Simulation summary

BeSi₄O₉ (space group Ccc2) by HSE06 with spin-orbit coupling where it matters, at 300 K => HSE06 electron DOS mass 0.52 m_0
TaWC₂ (space group R3̄m) by r²SCAN => bulk modulus B0 362 GPa
Ti₂Ru₈AlSi₅ (space group P4/mmm) by r²SCAN => volume per atom 12.8 Å³ per atom
FeGa₇N₈ (space group P3m1) by r²SCAN => magnetic moment per atom 0.00 μB per atom
MgInO(PO₄) (space group Pnma), Hᵢ center by the study of a defect in DD-RSH-CAM (with r²SCAN+rVV10's lattice and size correction) => DD-RSH-CAM donor ionization energy of interstitial hydrogen (level below EC) 1.52 eV, defect acceptor level above the VBM (DD-RSH-CAM) 5.81 eV, deepest defect level from the nearest band edge (DD-RSH-CAM) 1.52 eV, formation energy of interstitial H⁺ with the Fermi level at the valence band maximum (DD-RSH-CAM, H₂ gas reference) -3.64 eV
Li2YSiN3 (space group C2/m) by r²SCAN => volume per atom 12.1 Å³ per atom
TiCuGe (space group P4/nmm) by r²SCAN => magnetic moment per atom 0.00 μB per atom
K₂La₂Se₃ (space group R3̄m) by r²SCAN+rVV10 => volumetric mass density 3.92 g cm⁻³, decomposition energy (negative if stable) 25 meV atom⁻¹, E_coh 4.46 eV atom⁻¹, D(EF) 0.39 per eV per atom